{"formula": "Mg3Sn2ZnO6", "sg": "Pm", "xc": "optB88-vdW", "computed widest gap in the density of states around E_F [eV]": 2.087, "computed energy of the lowest unoccupied state relative to the highest occupied state [eV]": 2.087}
{"formula": "ScRhPtZn", "sg": "F-43m", "case": "(110) surface, 4.4 Å film", "xc": "vdW-DF2", "E_vac − E_F [eV]": 4.32}
{"formula": "Cu2La5Pd", "sg": "Fmmm, orthorhombic", "case": "Au at the Pd position, 1/4 substitution", "xc": "PBEsol", "substitution energy [eV]": -0.11}
{"formula": "NbNiPZr", "sg": "P21/m, monoclinic", "xc": "PBEsol", "lowest q = 0 optical phonon frequency ν_opt (minus sign if imaginary) [cm-1]": 130.5}
{"formula": "MgPdAu6", "sg": "Fmmm", "case": "(110) surface, 4.7 Å film", "xc": "HSE06", "remark": "doubtful: it includes the strain energy of another functional's geometry", "surface energy [J/m2]": 0.87}
{"formula": "Sc2Se3", "sg": "R-3m, rhombohedral", "case": "2D form, 3 monolayers", "xc": "TASK", "ionization potential (IP) [eV]": 6.81}
{"formula": "K2SSb2Se3", "sg": "P1, triclinic", "xc": "HSE06", "computed E_gap [eV]": 1.99}
{"formula": "Co2NbNi", "sg": "R-3m, rhombohedral", "xc": "SevenNet-l3i5 (machine-learned potential)", "c44 [GPa]": 48.62, "polycrystalline Poisson's ratio ν (Hill average)": 0.381, "longitudinal wave speed c_L in a polycrystal [km/s]": 5.512, "v_t (polycrystal) [km/s]": 2.421, "Debye temperature from elastic constants [K]": 354.3}
{"formula": "C3Hf2V", "sg": "I4/mmm, tetragonal", "xc": "r2SCAN+SOC", "electronic density of states near the Fermi level (within about 0.2 eV) [states/eV per atom]": 0.358}
{"formula": "tetrataenite (FeNi)", "case": "(1 1 0) slab, 7.0 Å thin film", "xc": "mBEEF", "net magnetization [μ_B/atom]": 1.84}
{"formula": "C2Hf3N3Ti2", "sg": "Imm2, orthorhombic", "xc": "PBEsol", "bulk modulus [GPa]": 269}
{"formula": "(0 1 0)-oriented F8SiZn2 surface", "sg": "C2/m, monoclinic", "case": "9.7 Å thin film", "xc": "HSE06", "computed minimum direct band gap [eV]": 6.032}